Computed values

Q: What does r2SCAN give for the (001) surface of K2BaLa2Ti4O13 [I4/mmm]?
A: The ionization potential (IP) is 4.30 eV.